At the LC-ωPBE-D3(BJ)/SMD//B3LYP-D4 level, aqueous-phase scission of the aluminum–oxygen bond in AlF<sub>2</sub>(H<sub>2</sub>O)-OAl(OH)<sub>2</sub>(H<sub>2</sub>O) (a molecular model for Al<sub>2</sub>O<sub>3</sub>) by the HF<sub>2</sub>⁻ ion (3 additional explicit waters, etchant concentration 1 mol/L, via initial coordination of the entering group to the metal) (remark: this method missed its lab check; the metal has fewer neighbors than in many solids, so may react far more easily than its film; the metal may hold too few waters; ωB97M-V's barriers on metals are below measured ones; forms with a further bridge, which can be much lower, were left out) shows a free energy of activation ΔG<sub>act</sub> (25 °C, max. rise from reactants or any prior minimum) of 31.0 kJ/mol and a log10 of the per-bond transition state theory rate in s⁻¹ at 25 °C in 1 M etchant of 7.4. At the ωB97M-V/SMD//B3LYP-D4 level, the aqueous cleavage of the Si-O bond of Si(CH=CH2)(OH)2-OSiH3 (a cluster model of a low-k film or a silane's monolayer) by HF with H3O⁺ (associative alternative to the most favorable pathway found, 1 M etchant as a preformed complex, 3 added explicit waters) (remark: this method missed its lab check) shows a free energy of activation ΔG<sub>act</sub> (25 °C, max. rise from reactants or any prior minimum) of 67.2 kJ/mol. At the DLPNO-CCSD(T)/CBS//B3LYP-D4 plus ωB97M-V/SMD solvation level, the aqueous cleavage of the Si-O bond of Si(CH3)(OH)2-OSiH3 (a cluster model of a low-k organosilicate) by H3PO4 (3 further explicit waters, etchant at 1 mol/L, an alternative to the lowest path found, associative path) (remark: this method missed its lab check; a structure keeps a stray imaginary mode) shows a free energy of activation ΔG<sub>act</sub> (25 °C, max. rise from reactants or any prior minimum) of 100.8 kJ/mol. At the ωB97M-V/C-PCM//B3LYP-D4 level, the aqueous cleavage of the Si-Si bond of SiH(OH)-SiH2 in the ring SiH(OH)(SiH2)3 (a cluster model of amorphous silicon) by OH⁻ (3 further explicit waters, etchant at 1 mol/L, an alternative to the lowest path found, direct path with no adduct) (remark: this method missed its lab check) shows a free energy of activation ΔG<sub>act</sub> (25 °C, max. rise from reactants or any prior minimum) of 55.9 kJ/mol. At the ωB97M-V/SMD//B3LYP-D4 level, the aqueous cleavage of the Sn-O bond of Sn(OH)3-OSn(OH)3 (a cluster model of SnO2) by HCl (3 further explicit waters, etchant at 1 mol/L, its parts already together, a path on which the metal first binds the new group) (remark: this method missed its lab check; the metal has fewer neighbors than in many solids, so may react far more easily than its film; the metal may hold too few waters; ωB97M-V's barriers on metals are below measured ones; forms with a further bridge, which can be much lower, were left out) shows a free energy of activation ΔG<sub>act</sub> (25 °C, max. rise from reactants or any prior minimum) of 46.4 kJ/mol and a log10 of the Eyring rate constant per bond (s⁻¹) at 25 °C and 1 M preassociated etchant of 4.7. At the ωB97M-V/C-PCM//B3LYP-D4 level, the aqueous cleavage of the In-O bond of [In(OH)3-OSi(OH)3]⁻ (a cluster model of a silicate of In) by H3PO4 (3 further explicit waters, etchant at 1 mol/L, a path on which the metal first binds the new group) (remark: this method missed its lab check; the metal has fewer neighbors than in many solids, so may react far more easily than its film; the metal may hold too few waters; ωB97M-V's barriers on metals are below measured ones; forms with a further bridge, which can be much lower, were left out) shows an effective activation Gibbs energy at 25 °C (maximum rise above the lowest preceding minimum, reactants and off-path minima included) of 48.7 kJ/mol and a log10 of the per-bond transition state theory rate in s⁻¹ at 25 °C in 1 M etchant of 4.3. At the PBE0-D3(BJ)/SMD//B3LYP-D4 level, the aqueous cleavage of the Si-O bond of Si(OSiH3)2(OH)-OSiH3 (a cluster model of SiO2) by HF2⁻ with NH4⁺ (3 further explicit waters, etchant at 1 mol/L, its parts already together, associative path) (remark: this method missed its lab check) shows a free energy of activation ΔG<sub>act</sub> (25 °C, max. rise from reactants or any prior minimum) of 61.2 kJ/mol and a log10 of the Eyring rate constant per bond (s⁻¹) at 25 °C and 1 M preassociated etchant of 2.1. According to LC-ωPBE-D3(BJ)/SMD//B3LYP-D4, the aqueous cleavage of the Si-O bond of Si(CH3)3-OSi(OH)3 (a cluster model of a silylated oxide or low-k film) by water (helped by acetic acid) (3 additional explicit water molecules, 1 M etchant, direct pathway without adduct formation) (remark: this method missed its lab check) has a free energy of activation ΔG<sub>act</sub> (25 °C, max. rise from reactants or any prior minimum) of 89.8 kJ/mol and a log10 of the per-bond transition state theory rate in s⁻¹ at 25 °C in 1 M etchant of -2.9. At the PBE0-D3(BJ)/SMD//B3LYP-D4 level, the reaction of H<sub>2</sub>PO<sub>4</sub>⁻ with the SiGe oxide model cluster Ge(OH)<sub>3</sub>-OSiH<sub>3</sub> in water that breaks the Ge–O bond (with 3 extra explicit water molecules and 1 M etchant, via an associative route other than the lowest route identified) (remark: this method missed its lab check) shows a free energy of activation ΔG<sub>act</sub> (25 °C, max. rise from reactants or any prior minimum) of 37.1 kJ/mol. At the r²SCAN-D4/SMD//B3LYP-D4 level, the splitting of the Ge-H bond of the SiGe model compound Ge(SiH<sub>3</sub>)F<sub>2</sub>-H by the F⁻ anion in water (with 3 extra explicit water molecules and 1 M etchant, via an associative route) (remark: this method missed its lab check; ωB97M-V's barriers for Ge and SiGe are far above those from measured etch rates) shows a free energy of activation ΔG<sub>act</sub> (25 °C, max. rise from reactants or any prior minimum) of 105.0 kJ/mol and a log10 of the per-bond transition state theory rate in s⁻¹ at 25 °C in 1 M etchant of -5.6. According to r²SCAN-D4/SMD//B3LYP-D4, the aqueous cleavage of the Sb-O bond of Sb(OH)2-OSb(OH)2 (a cluster model of the native oxide of a III-V compound of Sb) by H3PO4 (with 3 extra explicit water molecules and 1 M etchant, via an associative route) (remark: this method missed its lab check) has a free energy of activation ΔG<sub>act</sub> (25 °C, max. rise from reactants or any prior minimum) of 10.8 kJ/mol and a log10 of the per-bond transition state theory rate in s⁻¹ at 25 °C in 1 M etchant of 10.9. At the ωB97M-V/C-PCM//B3LYP-D4 level, aqueous-phase scission of the silicon–oxygen bond in Si(OH)<sub>3</sub>-OSiH<sub>3</sub> (a molecular model for SiO<sub>2</sub>) by the H<sub>2</sub>PO<sub>4</sub>⁻ ion (with 3 extra explicit water molecules and 1 M etchant, via an associative route) (remark: this method missed its lab check) shows a free energy of activation ΔG<sub>act</sub> (25 °C, max. rise from reactants or any prior minimum) of 56.6 kJ/mol and a log10 of the per-bond transition state theory rate in s⁻¹ at 25 °C in 1 M etchant of 2.9. At the ωB97M-V/C-PCM//B3LYP-D4 level, Zr–O bond cleavage in Zr(OH)<sub>3</sub>-OZr(OH)<sub>3</sub> (a cluster model of ZrO<sub>2</sub>) by H<sub>2</sub>SO<sub>4</sub> in aqueous solution (alternative to the lowest reaction path found, bond from metal to entering group formed first, 3 extra explicit waters, c(etchant) = 1 mol/L, etchant fragments already together) (remark: this method missed its lab check; the metal has fewer neighbors than in many solids, so may react far more easily than its film; the metal may hold too few waters; ωB97M-V's barriers on metals are below measured ones; forms with a further bridge, which can be much lower, were left out) shows a free energy of activation ΔG<sub>act</sub> (25 °C, max. rise from reactants or any prior minimum) of 77.3 kJ/mol. At the DLPNO-CCSD(T)/CBS//B3LYP-D4 plus ωB97M-V/SMD solvation level, water-induced Ge–Si bond scission in aqueous GeH<sub>2</sub>(SiH<sub>3</sub>)-SiH<sub>3</sub> (a molecular model of SiGe) (3 additional explicit water molecules, pure water, direct pathway without an adduct) (remark: this method missed its lab check; ωB97M-V's barriers for Ge and SiGe are far above those from measured etch rates) shows a free energy of activation ΔG<sub>act</sub> (25 °C, max. rise from reactants or any prior minimum) of 211.4 kJ/mol and a base-10 logarithm of the per-bond Eyring rate (s⁻¹) in neat water at 25 °C of -24.2. According to LC-ωPBE-D3(BJ)/SMD//B3LYP-D4, nucleophilic cleavage of the Ge–H bond in Ge(GeH<sub>3</sub>)<sub>3</sub>–H (a cluster model for Ge) by the F⁻ anion in aqueous media (3 additional explicit water molecules, 1 M etchant, direct pathway without adduct formation) (remark: this method missed its lab check; ωB97M-V's barriers for Ge and SiGe are far above those from measured etch rates) has a free energy of activation ΔG<sub>act</sub> (25 °C, max. rise from reactants or any prior minimum) of 183.6 kJ/mol and a log10 of the per-bond transition state theory rate in s⁻¹ at 25 °C in 1 M etchant of -19.4. According to r²SCAN-D4/SMD//B3LYP-D4, the reaction of F⁻(aq) with the low-k SiOCH model cluster Si(OSiH<sub>3</sub>)<sub>2</sub>(OH)-CH<sub>3</sub> that breaks the Si–C bond (with 3 extra explicit water molecules and 1 M etchant, via an associative route) (remark: this method missed its lab check) has a free energy of activation ΔG<sub>act</sub> (25 °C, max. rise from reactants or any prior minimum) of 158.7 kJ/mol and a log10 of the per-bond transition state theory rate in s⁻¹ at 25 °C in 1 M etchant of -15.0. According to LC-ωPBE-D3(BJ)/SMD//B3LYP-D4, the aqueous cleavage of the Ge-N bond of Ge(OH)3-NHGeH3 (a cluster model of germanium oxynitride) by H3PO4 (3 further explicit waters, etchant at 1 mol/L, associative path) (remark: this method missed its lab check) has a free energy of activation ΔG<sub>act</sub> (25 °C, max. rise from reactants or any prior minimum) of 43.6 kJ/mol and a log10 of the per-bond transition state theory rate in s⁻¹ at 25 °C in 1 M etchant of 5.2. At the LC-ωPBE-D3(BJ)/SMD//B3LYP-D4 level, Si–O bond cleavage in Si(OSiH<sub>3</sub>)<sub>2</sub>(OH)-OSiH<sub>3</sub> (a cluster model of SiO<sub>2</sub>) by HF in aqueous solution (with 3 extra explicit water molecules and 1 M etchant, via an associative route) (remark: this method missed its lab check) shows a free energy of activation ΔG<sub>act</sub> (25 °C, max. rise from reactants or any prior minimum) of 62.5 kJ/mol and a log10 of the per-bond transition state theory rate in s⁻¹ at 25 °C in 1 M etchant of 1.9. At the ωB97M-V/SMD//B3LYP-D4 level, Si–O bond cleavage in Si(OSiH<sub>3</sub>)<sub>2</sub>(NH<sub>2</sub>)-OSiH<sub>3</sub> (silicon oxynitride cluster model) via acid hydrolysis with H<sub>3</sub>O⁺ in water (with 3 extra explicit water molecules and 1 M etchant, via an associative route) (remark: this method missed its lab check) shows a free energy of activation ΔG<sub>act</sub> (25 °C, max. rise from reactants or any prior minimum) of 27.3 kJ/mol, a log10 of the per-bond transition state theory rate in s⁻¹ at 25 °C in 1 M etchant of 8.0 and a per-bond log_10(k<sub>TST</sub>/L mol⁻¹ s⁻¹) at 25 °C in the dilute limit of 8.0. At the ωB97M-V/SMD//B3LYP-D4 level, Si–O bond cleavage in Si(OH)<sub>2</sub>F-OSi(OH)<sub>3</sub> (SiO<sub>2</sub> cluster model) by HF<sub>2</sub>⁻ and NH<sub>4</sub>⁺ in aqueous solution (3 extra explicit H2O, [preassociated etchant] = 1 M, associative mechanism) (remark: this method missed its lab check) shows a free energy of activation ΔG<sub>act</sub> (25 °C, max. rise from reactants or any prior minimum) of 41.6 kJ/mol and a log10 of the Eyring rate constant per bond (s⁻¹) at 25 °C and 1 M preassociated etchant of 5.5. At the LC-ωPBE-D3(BJ)/SMD//B3LYP-D4 level, the aqueous cleavage of the Ge-O bond of GeCl(OH)2-OGeH3 (a cluster model of GeO2) by HF2⁻ (3 further explicit waters, etchant at 1 mol/L, associative path) (remark: this method missed its lab check) shows a free energy of activation ΔG<sub>act</sub> (25 °C, max. rise from reactants or any prior minimum) of 33.8 kJ/mol and a log10 of the per-bond transition state theory rate in s⁻¹ at 25 °C in 1 M etchant of 6.9. According to ωB97M-V/SMD//B3LYP-D4, aqueous silicon–silicon bond oxidation in the SiH<sub>2</sub>(OH)–Si(OH)<sub>3</sub> cluster model of Si with peracetic acid as the oxidizer (3 extra explicit H2O, [etchant] = 1 M, multistep oxidation pathway) (remark: this method missed its lab check) has a free energy of activation ΔG<sub>act</sub> (25 °C, max. rise from reactants or any prior minimum) of 75.1 kJ/mol, a log10 of the per-bond transition state theory rate in s⁻¹ at 25 °C in 1 M etchant of -0.4 and a per-bond log_10(k<sub>TST</sub>/L mol⁻¹ s⁻¹) at 25 °C in the dilute limit of -0.4. At the LC-ωPBE-D3(BJ)/SMD//B3LYP-D4 level, the splitting of the Ge–H bond in GeH(GeH<sub>3</sub>)<sub>2</sub>–H (a cluster mimicking Ge) on reaction with HF under aqueous conditions (6 additional explicit water molecules, 1 M etchant, direct pathway without adduct formation) (remark: this method missed its lab check; ωB97M-V's barriers for Ge and SiGe are far above those from measured etch rates) shows a free energy of activation ΔG<sub>act</sub> (25 °C, max. rise from reactants or any prior minimum) of 141.2 kJ/mol and a log10 of the per-bond transition state theory rate in s⁻¹ at 25 °C in 1 M etchant of -12.0. According to DLPNO-CCSD(T)/CBS//B3LYP-D4 plus ωB97M-V/SMD solvation, Ga–P bond cleavage in Ga(OH)<sub>2</sub>(H<sub>2</sub>O)-PH<sub>2</sub> (a cluster model of GaP) by HF in aqueous solution (3 additional explicit waters, etchant concentration 1 mol/L, via initial coordination of the entering group to the metal) (remark: this method missed its lab check; the metal has fewer neighbors than in many solids, so may react far more easily than its film; the metal may hold too few waters; ωB97M-V's barriers on metals are below measured ones) has a free energy of activation ΔG<sub>act</sub> (25 °C, max. rise from reactants or any prior minimum) of 77.4 kJ/mol and a log10 of the per-bond transition state theory rate in s⁻¹ at 25 °C in 1 M etchant of -0.8. According to PBE0-D3(BJ)/SMD//B3LYP-D4, the aqueous cleavage of the Hf-O bond of Hf(OH)3-OHf(OH)3 (a cluster model of HfO2) by HBr (3 further explicit waters, etchant at 1 mol/L, its parts already together, a path on which the metal first binds the new group) (remark: this method missed its lab check; the metal has fewer neighbors than in many solids, so may react far more easily than its film; the metal may hold too few waters; ωB97M-V's barriers on metals are below measured ones; forms with a further bridge, which can be much lower, were left out) has a free energy of activation ΔG<sub>act</sub> (25 °C, max. rise from reactants or any prior minimum) of 49.3 kJ/mol and a log10 of the Eyring rate constant per bond (s⁻¹) at 25 °C and 1 M preassociated etchant of 4.2. According to LC-ωPBE-D3(BJ)/SMD//B3LYP-D4, aqueous-phase scission of the gallium–phosphorus bond in Ga(OH)<sub>2</sub>(H<sub>2</sub>O)-PH<sub>2</sub> (a molecular model for GaP) by the OH⁻ ion (no further explicit waters, etchant at 1 mol/L, hydrolysis) (remark: this method missed its lab check; the metal has fewer neighbors than in many solids, so may react far more easily than its film; the metal may hold too few waters; with so few waters the separated reactants lie too high, so the etchant seems too reactive; ωB97M-V's barriers on metals are below measured ones) has a free energy of activation ΔG<sub>act</sub> (25 °C, max. rise from reactants or any prior minimum) of 100.9 kJ/mol and a log10 of the per-bond transition state theory rate in s⁻¹ at 25 °C in 1 M etchant of -4.9. At the ωB97M-V/SMD//B3LYP-D4 level, rupture of the silicon–oxygen bond of the low-k organosilicate model compound Si(CH<sub>3</sub>)<sub>2</sub>F-OSiH<sub>3</sub> by the HF<sub>2</sub>⁻ anion in an aqueous medium (with 3 extra explicit water molecules and 1 M etchant, via an associative route) (remark: this method missed its lab check) shows a free energy of activation ΔG<sub>act</sub> (25 °C, max. rise from reactants or any prior minimum) of 59.3 kJ/mol, a log10 of the per-bond transition state theory rate in s⁻¹ at 25 °C in 1 M etchant of 2.4 and a per-bond log_10(k<sub>TST</sub>/L mol⁻¹ s⁻¹) at 25 °C in the dilute limit of 2.4. At the PBE0-D3(BJ)/SMD//B3LYP-D4 level, the aqueous cleavage of the Si-O bond of Si(OSiH3)2(CH3)-OSiH3 (a cluster model of a low-k organosilicate) by water (helped by F⁻) (with 3 extra explicit water molecules and 1 M etchant, via an associative route) (remark: this method missed its lab check) shows a free energy of activation ΔG<sub>act</sub> (25 °C, max. rise from reactants or any prior minimum) of 108.4 kJ/mol and a log10 of the per-bond transition state theory rate in s⁻¹ at 25 °C in 1 M etchant of -6.2. According to ωB97M-V/SMD//B3LYP-D4, the aqueous cleavage of the Si-H bond of Si(OSiH3)3-H (a cluster model of silicon's native oxide) by water (helped by ethylenediamine) (with 3 extra explicit water molecules and 1 M etchant, via an associative route) (remark: this method missed its lab check) has a free energy of activation ΔG<sub>act</sub> (25 °C, max. rise from reactants or any prior minimum) of 68.0 kJ/mol, a log10 of the per-bond transition state theory rate in s⁻¹ at 25 °C in 1 M etchant of 0.9 and a per-bond log_10(k<sub>TST</sub>/L mol⁻¹ s⁻¹) at 25 °C in the dilute limit of 0.9. According to ωB97M-V/C-PCM//B3LYP-D4, the Si–O cleavage reaction Si(CH<sub>3</sub>)(OH)<sub>2</sub>–OSiH<sub>3</sub> + 2 HF in water (cluster model of low-k OSG) (associative alternative to the most favorable pathway found, 1 M etchant as a preformed complex, 3 added explicit waters) (remark: this method missed its lab check) has a free energy of activation ΔG<sub>act</sub> (25 °C, max. rise from reactants or any prior minimum) of 78.7 kJ/mol. According to r²SCAN-D4/SMD//B3LYP-D4, the aqueous cleavage of the Si-N bond of Si(OH)3-N(SiH3)2 (a cluster model of silicon nitride) by HF with acetic acid (3 further explicit waters, etchant at 1 mol/L, its parts already together, associative path) (remark: this method missed its lab check; ωB97M-V's Si-N barriers are far below those from measured etch rates) has a free energy of activation ΔG<sub>act</sub> (25 °C, max. rise from reactants or any prior minimum) of 54.1 kJ/mol and a log10 of the Eyring rate constant per bond (s⁻¹) at 25 °C and 1 M preassociated etchant of 3.3. At the LC-ωPBE-D3(BJ)/SMD//B3LYP-D4 level, Si–O bond cleavage in SiF<sub>3</sub>-OSi(OH)<sub>3</sub> (a cluster model of SiO<sub>2</sub>) by H<sub>3</sub>PO<sub>4</sub> in aqueous solution (with 3 extra explicit water molecules and 1 M etchant, via an associative route) (remark: this method missed its lab check) shows a free energy of activation ΔG<sub>act</sub> (25 °C, max. rise from reactants or any prior minimum) of 41.8 kJ/mol and a log10 of the per-bond transition state theory rate in s⁻¹ at 25 °C in 1 M etchant of 5.5.